* HgThV2O8 (mercury thorium vanadium oxide) in I-4m2, no. 119: r2SCAN+rVV10 formation energy from the elements -2.64 eV atom⁻¹
* Th2CTeSe in P3m1: r2SCAN+D4 formation energy from the elements -0.98 eV atom⁻¹
* K2HfTeO6 in Fm-3m: r2SCAN+rVV10 formation energy from the elements -2.36 eV atom⁻¹
* AgSb2Te4 in R3m, no. 160: r2SCAN+rVV10 formation energy from the elements -0.04 eV atom⁻¹
* sodium cuprate(III) in Cmcm, no. 63: r²SCAN formation energy from the elements -1.14 eV atom⁻¹
* BeNiF6 (beryllium nickel fluoride) in P1, no. 1: r2SCAN+rVV10 formation energy from the elements -2.32 eV atom⁻¹
* TiPt3 in P63/mmc: r²SCAN formation energy from the elements -0.91 eV atom⁻¹
* CsPt intermetallic in P63/mmc, no. 194: PBE formation energy from the elements -0.04 eV atom⁻¹